r2SCAN meta-GGA run on As4P3SY8 in R-3m finished: cell parameter a = 8.109 Å, length of lattice vector c = 19.86 Å
HSE06+D3 run on Pd2Se3 in Cmcm finished: cell parameter a = 6.081 Å, lattice constant b = 12.77 Å, length of lattice vector c = 5.868 Å, D_calc = 6.557 g/cm3, ⟨d_NN⟩ = 2.412 Å, average layer spacing d_avg = 6.384 Å
r2SCAN meta-GGA run on HfMo3V8 in P3m1 finished: cell parameter a = 5.012 Å, length of lattice vector c = 8.055 Å
r2SCAN meta-GGA run on AlFe6Ga2 in C2/m finished: cell parameter a = 4.495 Å, lattice constant b = 13.12 Å, length of lattice vector c = 4.319 Å, D_calc = 7.382 g/cm3, ⟨d_NN⟩ = 2.477 Å, β (conventional cell) = 117.7 degrees
HSE06 hybrid DFT run on AgCs2NbS4 in P-1, Au_Ag center, 1 in every 4 substituted finished: cell parameter a = 14.48 Å, lattice constant b = 5.964 Å, length of lattice vector c = 14.48 Å, average distance from the dopant site to its 4 nearest neighbors = 2.526 Å, volumetric strain based on volume per atom = -0.503 %
r2SCAN meta-GGA run on Na4HF3 in Pm-3m, Li substituting for Na (next to 4 F and 2 H), 1 in 16 finished: cell parameter a = 4.600 Å, average distance from the dopant site to its 6 nearest neighbors = 2.200 Å, volumetric strain based on volume per atom = -1.958 %
r2SCAN meta-GGA run on Cd4HgS4Te in Cm, P substituting for S (site 3 of 4), 1 in 12 finished: cell parameter a = 14.16 Å, lattice constant b = 4.144 Å, length of lattice vector c = 10.50 Å, average distance from the dopant site to its 4 nearest neighbors = 2.472 Å, volumetric strain based on volume per atom = -0.355 %
r2SCAN meta-GGA run on La4Ni3O8 in I4/mmm, Cr substituting for Ni (site 1 of 2), 1 in 6 finished: cell parameter a = 3.978 Å, length of lattice vector c = 26.11 Å, average distance from the dopant site to its 4 nearest neighbors = 1.971 Å, volumetric strain based on volume per atom = 1.599 %
r2SCAN meta-GGA run on AgCuO2 in P6_3/mmc finished: cell parameter a = 2.963 Å, length of lattice vector c = 12.31 Å
r2SCAN+D3(BJ) run on Hf2S7SeZr2 in Cm finished: cell parameter a = 13.41 Å, lattice constant b = 3.659 Å, length of lattice vector c = 12.68 Å, D_calc = 5.107 g/cm3, ⟨d_NN⟩ = 2.547 Å, β (conventional cell) = 118.2 degrees
r2SCAN+D3(BJ) run on 1T-NbTe2, Sn_Te center, 25% Sn doping finished: cell parameter a = 3.559 Å, length of lattice vector c = 6.859 Å, average distance from the dopant site to its 3 nearest neighbors = 2.904 Å, volumetric strain based on volume per atom = -6.888 %
r2SCAN meta-GGA run on C3Ge2Si4Sn in P3m1, P_C center (next to 1 Si), 1 in every 9 substituted finished: cell parameter a = 3.539 Å, length of lattice vector c = 14.82 Å, mean dopant–nearest-neighbour distance = 2.219 Å, volumetric strain based on volume per atom = 4.074 %
r2SCAN meta-GGA run on As2Ni4SbSr in P4/mmm finished: cell parameter a = 3.945 Å, length of lattice vector c = 9.081 Å
r2SCAN meta-GGA run on As3Ni4SnSr2 in P-4m2 finished: cell parameter a = 4.242 Å, length of lattice vector c = 9.960 Å
r2SCAN meta-GGA run on La2Ir5Ni5 in Pmmm, Ag substituting for Ir (next to 4 Ir and 4 Ni), 20% Ag finished: cell parameter a = 4.069 Å, lattice constant b = 5.238 Å, length of lattice vector c = 9.090 Å, average distance from the dopant site to its 8 nearest neighbors = 2.685 Å, volumetric strain based on volume per atom = 2.160 %
r2SCAN meta-GGA run on AgBiCaSr in F-43m finished: cell parameter a = 7.837 Å